Calculated properties

Formula & Symmetry & Case & Method & Remark & Specific surface energy [J/m^2] \\
\hline
Ba2Ag2S2Se & C2/m & (001) surface, 17.8 Å film & r2SCAN & - & 0.34 \\
(101) Mg$_2$Y$_3$Sc surface & P4/mmm & slab thickness = 7.0 Å & r2SCAN & doubtful: the cells may differ in a second way, such as a distortion that only some of them made, so their differences needn't come from the stated change & 1.05 \\
RbI3 & Pnma & (001) surface, 14.7 Å film & mBEEF & doubtful: it includes the strain energy of another functional's geometry & 0.09 \\
(101) scheelite-type lutetium orthovanadate surface & - & slab thickness = 13.5 Å & HSE06 & - & 0.94 \\
(010) Ga$_3$NPSb surface & Cm & slab thickness = 3.7 Å & r2SCAN & - & 0.39 \\
(110) RuPtNi$_2$Al$_2$ surface & P4mm & slab thickness = 3.9 Å & r²SCAN+rVV10 & - & 2.22 \\
(10-10) Cu$_7$Zn$_2$ surface & P-62m & slab thickness = 12.0 Å & MACE-MPA-0 (machine-learned potential) & - & 1.11 \\
(0001) Cu$_3$Sn surface & P6$_3$/mmc & slab thickness = 8.5 Å & r2SCAN & - & 1.02 \\
ScCuOS & R-3m & (11-20) surface, 3.6 Å film & r²SCAN+rVV10 & - & 0.98 \\
Sr2P & R-3m & (11-20) surface, 6.7 Å film & HSE06 & doubtful: it includes the strain energy of another functional's geometry & 0.61 \\
(11-20) Sc$_4$InSnC$_2$ surface & P-6m2 & slab thickness = 5.0 Å & r2SCAN & - & 1.57 \\
CrIr3 & Pm-3m & (311) surface, 5.7 Å film & r2SCAN & - & 3.20 \\
(110) In$_2$SbSe surface & P4/mmm & slab thickness = 8.9 Å & r²SCAN+D4+SOC & doubtful: it includes the strain energy of another functional's geometry & 0.41 \\
(11-20) BaMnWO$_6$ surface & P312 & slab thickness = 10.2 Å & HSE06 & - & 0.80 \\
(110) Sc$_2$IrCo surface & Fm-3m & slab thickness = 4.4 Å & HISS & doubtful: it includes the strain energy of another functional's geometry & 1.88 \\
Ba2Pt6GaAs & R-3m & (11-20) surface, 13.4 Å film & r2SCAN & - & 0.95 \\